Computed values

Task: estimate the ωB97M-V/SMD//B3LYP-D4 with no outer waters result for the reaction [PtCl₃(H₂O)]⁻ + Cl⁻ ⇌ [PtCl₄]²⁻ + H₂O in aqueous solution (remark: this method missed its lab check; the method's mean absolute error on like measurements is 8.1 log units).
Answer: log stability constant (log₁₀ K) at 25 °C 6.5 and standard Gibbs energy of reaction (ΔrG°) at 25 °C -36.9 kJ/mol

Q: What does RPBE//rev-vdW-DF2 give for the reaction Ti(NH3)Br* → TiBr* + NH3* on N/Ti-terminated TiN(100) (remark: this method puts whole depositions too far uphill)?
A: The ΔrE for separately adsorbed species is 0.42 eV.

Q: What does r²SCAN+rVV10 give for polar Pca2₁ ZrO₂ containing Gd on 6.25% of cation sites together with compensating O-site vacancies on 1.56% of O sites ((001) film with εxx = εyy = -3% in the film plane, one Zr₃₀Gd₂O₆₃ SQS supercell, all polar units switched together via the tetragonal phase) (remark: this method missed its lab check; real films switch at far lower fields)?
A: The forward intrinsic coercive field (maximum-slope estimate from the switching path) is 9.9 MV/cm and the intrinsic Ec from the steepest slope of the path (backward) is 6.9 MV/cm.

Q: What does r²SCAN give for substitutional Ni on Si sites at the (110) twin boundary of MnP-type NiSi (substituting on the most compressed Si site, one antisite atom per 0.68 nm²) (remark: not checked against measurements)?
A: The segregation energy relative to a substitutional site in bulk NiSi (negative = favorable segregation) is -1.03 eV.